- monoclinic AlIn₄As₂Sb₃ in #8: vdW-DF2 (remark: doubtful: it includes the strain energy of another functional's geometry) energy relative to the composition-weighted average of In₅As₂Sb₃ and Al₅As₂Sb₃ in their Cm forms 7.189 meV atom⁻¹